When Pd in place of one Mo atom 2.3 Å below the Mo/Si-terminated tetragonal MoSi2(110) surface is calculated with rev-vdW-DF2 (remark: this method missed its lab check on pure metals), the substitution energy (Pd taken from solid Pd, Mo returned to solid Mo) is 1.60 eV and the segregation energy (from the like site 4.6 Å deep, negative if this site is favored) is -0.39 eV.
We ran RPBE on rescaled rev-vdW-DF2 geometries on H in place of one Ti atom 4.5 Å below the Si-terminated C49-TiSi2(021) surface (axes a < c < b, H sits at the side of the vacancy, whose formation is included) (remark: the same calculation in rev-vdW-DF2 missed its lab check on pure metals; the real surface would probably be partly covered by its own adatoms) and found that its substitution energy (H taken from gaseous ½ H2, Ti returned to solid Ti) is 3.71 eV.
We ran PBEsol on r2SCAN geometries on Be on Ti's site in amorphous Ti47N33O20 (mean over sites) (remark: not checked against measurements; a learned potential made the glass) and found that its substitution energy (against bulk Be and bulk Ti) is 1.94 eV.
We ran r2SCAN+rVV10 on rescaled rev-vdW-DF2 geometries on In_Zr in ZrSi2(021) (Si-terminated, site depth 4.3 Å) (axes c < a < b) (remark: the same calculation in rev-vdW-DF2 missed its lab check on pure metals) and found that its substitution energy (In taken from gaseous InH3 minus 3/2 H2, Zr returned to solid Zr) is 3.16 eV.
When substitutional Pd at a site 4.6 Å below the Ta(110) surface is calculated with r2SCAN+rVV10 on rescaled rev-vdW-DF2 geometries (remark: the same calculation in rev-vdW-DF2 missed its lab check on pure metals), the substitution energy (Pd taken from solid Pd, Ta returned to solid Ta) is -0.78 eV.
We ran r2SCAN+rVV10 on rescaled rev-vdW-DF2 geometries on Zr substituting for one Si atom in the outermost atomic layer of Si-terminated Mo3Si(110) (remark: the same calculation in rev-vdW-DF2 missed its lab check on pure metals) and found that its substitution energy (Zr taken from solid Zr, Si returned to solid Si) is 1.50 eV and its segregation energy (from the like site 3.2 Å deep, negative if this site is favored) is -0.91 eV.
We ran rev-vdW-DF2 on substitutional Sc at a site 2.2 Å below the Nb(110) surface (remark: this method missed its lab check on pure metals) and found that its substitution energy (Sc taken from solid Sc, Nb returned to solid Nb) is 0.64 eV and its segregation energy (from the like site 4.6 Å deep, negative if this site is favored) is 0.04 eV.
We ran RPBE on r2SCAN geometries on In substituting for Pd in amorphous Pd80Si20 (mean over sites) (remark: not checked against measurements; a learned potential made the glass) and found that its substitution energy (against bulk In and bulk Pd) is -0.05 eV.
We ran RPBE on rescaled rev-vdW-DF2 geometries on a single substitutional Ir impurity in the surface plane of Ru(0001) (remark: the same calculation in rev-vdW-DF2 missed its lab check on pure metals) and found that its substitution energy (Ir taken from solid Ir, Ru returned to solid Ru) is -0.35 eV and its segregation energy (from the like site 4.2 Å deep, negative if this site is favored) is -0.11 eV.
We ran r²SCAN on P on W's site in amorphous W64B20N16 (mean over sites) (remark: not checked against measurements; a learned potential made the glass) and found that its substitution energy (against bulk P and bulk W) is 0.68 eV.
We ran PBEsol on r2SCAN geometries on Na on Ta's site in amorphous Ta4N (mean over sites) (remark: not checked against measurements; a learned potential made the glass) and found that its substitution energy (against bulk Na and bulk Ta) is 2.84 eV.
When one substitutional Zn in the first layer of Ni(100) in its ferromagnetic state is calculated with rev-vdW-DF2 (remark: this method missed its lab check on pure metals), the substitution energy (Zn taken from solid Zn, Ni returned to ferromagnetic solid Ni) is -1.01 eV and the segregation energy (from the like site 5.2 Å deep, negative if this site is favored) is -0.56 eV.
We ran BEEF-vdW on rescaled rev-vdW-DF2 geometries on substitutional Ge at a site 2.2 Å below the Ti(0001) surface (remark: the same calculation in rev-vdW-DF2 missed its lab check on pure metals; magnetic, but relaxed without spin) and found that its substitution energy (Ge taken from solid Ge, Ti returned to solid Ti) is -1.19 eV and its segregation energy (from the like site 4.5 Å deep, negative if this site is favored) is 0.26 eV.
When In on one N site 2.4 Å below the N-terminated ε-TaN(10-11) surface is calculated with BEEF-vdW on rescaled rev-vdW-DF2 geometries (remark: the same calculation in rev-vdW-DF2 missed its lab check on pure metals; metastable, as a structure with a displaced host atom lies over 1 eV lower), the substitution energy (In taken from gaseous InH3 minus 3/2 H2, N returned to gaseous NH3 minus 3/2 H2) is 7.67 eV.
When V on Ti's site in amorphous TiB2 (mean over sites) is calculated with r²SCAN (remark: not checked against measurements; a learned potential made the glass), the substitution energy (against bulk V and bulk Ti) is 0.54 eV.
When Si/Ti-terminated TiSi(210) with one Si atom 0.7 Å below the surface replaced by Ru (axes b < c < a) is calculated with RPBE on rescaled rev-vdW-DF2 geometries (remark: the same calculation in rev-vdW-DF2 missed its lab check on pure metals), the substitution energy (Ru taken from solid Ru, Si returned to solid Si) is 1.24 eV and the segregation energy (from the like site 5.0 Å deep, negative if this site is favored) is -0.18 eV.
We ran RPBE on rescaled rev-vdW-DF2 geometries on Ru_Ni in NiAl(100) (Al-terminated, site depth 1.4 Å) (remark: the same calculation in rev-vdW-DF2 missed its lab check on pure metals; the clean slab may be magnetic) and found that its substitution energy (Ru taken from solid Ru, Ni returned to ferromagnetic solid Ni) is -0.29 eV.
When substitutional Nb at a top-layer Si site of Ni/Si-terminated NiSi(010) (axes b < a < c) is calculated with rev-vdW-DF2 (remark: this method missed its lab check on pure metals), the substitution energy (Nb taken from solid Nb, Si returned to solid Si) is 1.25 eV and the segregation energy (from the like site 5.0 Å deep, negative if this site is favored) is -0.69 eV.
We ran RPBE on r2SCAN geometries on Hf on Ta's site in amorphous Ta40W35Si25 (mean over sites) (remark: not checked against measurements; a learned potential made the glass; only 2 sites gave a value) and found that its substitution energy (against bulk Hf and bulk Ta) is -0.03 eV.
When TiN(100) with Si in place of one Ti atom 0.2 Å below the surface is calculated with r2SCAN+rVV10 on rescaled rev-vdW-DF2 geometries (remark: the same calculation in rev-vdW-DF2 missed its lab check on pure metals), the substitution energy (Si taken from solid Si, Ti returned to solid Ti) is 3.84 eV.
When K on W's site in amorphous W39Si23N38 (mean over sites) is calculated with RPBE on r2SCAN geometries (remark: not checked against measurements; a learned potential made the glass), the substitution energy (against bulk K and bulk W) is 2.73 eV.
When one Zr-for-Si substitution 4.2 Å deep in TaSi2(10-12) with Si termination is calculated with r2SCAN+rVV10 on rescaled rev-vdW-DF2 geometries (remark: the same calculation in rev-vdW-DF2 missed its lab check on pure metals), the substitution energy (Zr taken from solid Zr, Si returned to solid Si) is 1.86 eV.
When Zr substituting for W in amorphous Ta40W35Si25 (mean over sites) is calculated with RPBE on r2SCAN geometries (remark: not checked against measurements; a learned potential made the glass; only 2 sites gave a value), the substitution energy (against bulk Zr and bulk W) is -0.12 eV.
We ran r2SCAN+rVV10 on rescaled rev-vdW-DF2 geometries on Pd in place of one Rh atom 0.7 Å below the stepped Rh(211) surface (remark: the same calculation in rev-vdW-DF2 missed its lab check on pure metals; the slab may have a lower magnetic state) and found that its substitution energy (Pd taken from solid Pd, Rh returned to solid Rh) is -0.09 eV and its segregation energy (from the like site 4.5 Å deep, negative if this site is favored) is -0.41 eV.